{"formula": "zinc-blende cadmium(II) telluride", "case": "Ti at an interstitial site", "xc": "HSE06", "remark": "further charges may be stable", "(3+/2+) defect level above the top of the valence band [eV]": 0.36, "(3+/2+) defect level below the bottom of the conduction band [eV]": 1.22, "(2+/1+) defect level above the top of the valence band [eV]": 1.18, "(2+/1+) defect level below the bottom of the conduction band [eV]": 0.39}
{"formula": "rock-salt magnesium monoxide", "case": "Ag at an interstitial site", "xc": "DD-RSH-CAM", "remark": "further charges may be stable", "(3+/2+) defect level above the top of the valence band [eV]": 1.29, "(3+/2+) defect level below the bottom of the conduction band [eV]": 7.28, "(2+/1+) defect level above the top of the valence band [eV]": 1.96, "(2+/1+) defect level below the bottom of the conduction band [eV]": 6.61, "(1+/0) defect level above the top of the valence band [eV]": 7.05, "(1+/0) defect level below the bottom of the conduction band [eV]": 1.52}
{"formula": "CuZnGaSe3", "sg": "Cm", "case": "N on Se's site, site 2a at 0.16 0 0.42", "xc": "r2SCAN with HSE06 band edges", "(0/1-) defect level above the top of the valence band [eV]": 0.04, "(0/1-) defect level below the bottom of the conduction band [eV]": 1.15}
{"formula": "InGaZnO4", "sg": "P2/m", "case": "Zn on Ga's site next to interstitial H, an ordered alloy", "xc": "HSE06", "(1+/0) defect level above the top of the valence band [eV]": 0.12, "(1+/0) defect level below the bottom of the conduction band [eV]": 2.86}